RuScP (P-62m, hexagonal) by r2SCAN+rVV10 => ΔEf -1.3 eV per atom
L10 NiCo by DFT-r2SCAN => incompressibility 224 GPa
Ti3C2O (P6_3/mmc, hexagonal), element: O by a learned potential, harmonic, on a structure that the potential relaxed and DFT didn't => frequency of the softest zone-centre optic mode with a machine-learning interatomic potential (negative when imaginary) 73 cm-1, ω_max(Γ) (MLIP, no LO-TO splitting) 684 cm-1, lowest phonon frequency at cell-doubling wavevectors from a machine-learning potential (negative if imaginary) 49 cm-1, most negative phonon frequency (MLIP, 0 if no imaginary modes) 0 cm-1, maximum phonon frequency (machine-learning potential) 715 cm-1, average phonon frequency from a machine-learning interatomic potential 417 cm-1
Cu4Y3Ge4 (Immm, orthorhombic), wavelength: 300, thickness: 10 by PBEsol, from the optical spectrum => ωp,intra 3.15 eV
YHO (P-43m, cubic) by DFT-r2SCAN => crystal density 4.54 g/cm³, decomposition energy ΔEd (compound minus competing phases) 44 meV atom⁻¹, cohesive energy per atom 5.56 eV per atom
chalcostibite CuSbS2 by r2SCAN+D4 => minimum VB1–VB2 splitting over states near the VBM 0.00 eV, effective hole mass mh* along the direction of smallest mass 2.01 m_e, effective hole mass mh* along the direction of largest mass 3.41 m_e, separation ΔE between the top valence band and the next lower band at the hole band edge 0.13 eV, in-plane electron effective mass anisotropy ratio (max/min) 1.3, minimum in-plane me* 0.41 m_e
Mo2CH (P4/mmm, tetragonal) by DFT-PBEsol => crystal density 8.99 g/cm³, total density of states (TDOS) at EF 0.50 per eV per atom
HfSrN2 (P4/nmm, tetragonal) by DFT-r2SCAN => separation ΔE between the top valence band and the next lower band at the hole band edge 0.00 eV, minimum interband spacing to the next-higher band over near-edge electron states 0.70 eV, minimum VB1–VB2 splitting over states near the VBM 0.00 eV, energy separation between the CBM and the opposite-spin conduction band edge 0.00 eV, energy separation between the VBM and the opposite-spin valence band edge 0.00 eV
PbPdSb (P2_13, cubic) by DFT-r2SCAN => ΔEf -0.2 eV per atom
Bi2AuLa (P4/nmm, tetragonal) by DFT-PBE => computed bandgap energy 0.0 eV
NbTlO4 (P2/c, monoclinic) by DFT-HSE06 => volume 13 Å3/atom
NbMg2N3 (Cm, monoclinic) by DFT-r2SCAN => magnetic moment per atom 0.0 μ_B/atom
CuZr3Te6 (P-31m), no spin by DFT-r2SCAN => volume 28 Å3/atom
RuNbAs (Ima2, orthorhombic) by DFT-r2SCAN => ΔEf -0.5 eV per atom
Al2BaTeI6 (P-1, triclinic) by G0W0 from r2SCAN (with r2SCAN's spin-orbit coupling added) => computed direct QP gap (G₀W₀+SOC) 4.86 eV, computed energy difference between the lowest direct and fundamental quasiparticle gaps (G₀W₀ including spin–orbit coupling) 0.05 eV
Ir2NaO6 (P-31m, trigonal) by DFT-PBEsol => ΔEf -0.9 eV per atom
PtMgLi (F-43m, cubic) by DFT-r2SCAN => ΔEf -0.4 eV per atom
PdCoO2 delafossite by phonons alone in r2SCAN, at 300 K => mean free path of conduction electrons at 300 K with the r2SCAN meta-GGA 45.8 nm
CdMgSi2As4 (I-4, tetragonal) by DFT-r2SCAN => electronic dielectric constant 9.90
NaPt (P-6m2) by DFT-r2SCAN => crystal density 10.97 g/cm³, decomposition energy ΔEd (compound minus competing phases) 99 meV atom⁻¹, cohesive energy per atom 3.61 eV per atom, total density of states (TDOS) at EF 0.33 per eV per atom
ScGaO3 (C2/m) by an optimally tuned hybrid (PBE-based) => short-range HFX fraction αSR (tuned) 28.1 %, spread Ω of the Wannier function used in the optimal tuning 0.95 Å²
Ca2ScAsO6 (R-3) by DFT-HSE06 (remark: without LO-TO splitting) => maximum zone-center phonon frequency (no LO-TO splitting) 821 cm-1
AlLiP2S6 (Fdd2, orthorhombic) by DFT-r2SCAN => computed bandgap energy 3.1 eV
GaV3Nb2 (Cm, monoclinic) by r2SCAN, from the Fermi surface => average plasma frequency 1.83 eV
PbBaLi2 (Pmmn, orthorhombic) by r2SCAN with spin-orbit coupling => Eg (r2SCAN+SOC) 0.00 eV
CaSnF6 (R-3), temperature: 800 by PET-MAD => mean CLTE, 300 K to 800 K (MD, universal potential) 28.7 10⁻⁶/K
TiNa2O3 (C2/c, monoclinic) by DFT-r2SCAN => ΔEf -2.6 eV per atom; vs experimental value: TiNa2O3 (cubic, Fm-3m): formation enthalpy = -1552.7 kJ/mol (298 K)
ScFeP (Pnma) by r2SCAN+rVV10 => maximum on-site magnetic moment 2.42 μB, saturation magnetization 0.54 T, unsigned degree of spin polarisation at EF 70 %, energy by which FM order is favored over the best competing order 47 meV per magnetic atom
TiLi3S3Br (Pmm2, orthorhombic) by at 0 K, r2SCAN+rVV10 => largest linear electro-optic coefficient at constant strain 25.77 pm/V, clamped (n³r)_max 481.2 pm/V, maximum clamped EO figure of merit n³r/εr (εr in the field direction) 16.81 pm/V
γ-CuBr (F-43m) by r2SCAN+rVV10 => crystal density 5.38 g/cm³, cohesive energy per atom 3.11 eV per atom; vs experimental value: density = 5.05 g/cm³, cohesive energy = 2.9 eV per atom
Rh3Ce4 (I-43d, cubic) by DFT-r2SCAN (remark: the magnetic order is undecided) => maximum on-site magnetic moment 0.81 μB, saturation magnetization 0.24 T, unsigned degree of spin polarisation at EF 71 %, energy by which FM order is favored over the best competing order 3 meV per magnetic atom
TaAcSiO6 (P312, trigonal) by DFT-r2SCAN (remark: without LO-TO splitting) => maximum zone-center phonon frequency (no LO-TO splitting) 794 cm-1